Computed values

Task: estimate the rev-vdW-DF2 result for the reaction (1/2) W2Br8S2(cr) → WBr4S(g) (molecular crystal, space group P21/c, 2 formula units per primitive cell) (remark: this method missed its lab check on differences between like compounds; probably too high, as the crystal has no thermal expansion or disorder; the crystal's vibrations may need more k-points).
Answer: entropy of sublimation at 298 K and 1 bar 191 J/(mol K)

Q: What does rev-vdW-DF2 give for solid Rh(cod)(C5H5) (molecular crystal, space group P21/c, 4 formula units per primitive cell, hypothetical packing copied from the Co analogue) (remark: this method missed its lab check on differences between like compounds; probably too high, as the crystal has no thermal expansion or disorder; a very soft mode may overstate the entropy and pressure)?
A: The entropy of sublimation at 298 K and 1 bar is 208 J/(mol K).

Task: estimate the rev-vdW-DF2 result for the sublimation Ga2(dmae)2(Me)4(s) → Ga2(dmae)2(Me)4(g) (molecular crystal, space group Pna21, hypothetical packing copied from the In analogue) (remark: this method missed its lab check on differences between like compounds; probably too high, as the crystal has no thermal expansion or disorder).
Answer: entropy of sublimation at 298 K and 1 bar 241 J/(mol K)

Task: estimate the rev-vdW-DF2 result for the sublimation Sb2Cl10(s) → Sb2Cl10(g) (SMILES [Cl][Sb-]1([Cl])([Cl])([Cl])[Cl+][Sb-]([Cl])([Cl])([Cl])([Cl])[Cl+]1) (molecular crystal, space group P21/c, 4 formula units per primitive cell) (remark: this method missed its lab check on differences between like compounds; probably too high, as the crystal has no thermal expansion or disorder).
Answer: entropy of sublimation at 298 K and 1 bar 201 J/(mol K)

Q: What does rev-vdW-DF2 give for the sublimation Mn2(CO)10(s) → Mn2(CO)10(g) (molecular crystal, space group C2/c, 2 formula units per primitive cell) (remark: this method missed its lab check on differences between like compounds; probably too high, as the crystal has no thermal expansion or disorder)?
A: The entropy of sublimation at 298 K and 1 bar is 222 J/(mol K).

Task: estimate the rev-vdW-DF2 result for solid Cu(tfac)2 (molecular crystal, space group P-1, 1 formula unit per primitive cell) (remark: this method missed its lab check on differences between like compounds; probably too high, as the crystal has no thermal expansion or disorder; a very soft mode may overstate the entropy and pressure).
Answer: entropy of sublimation at 298 K and 1 bar 260 J/(mol K)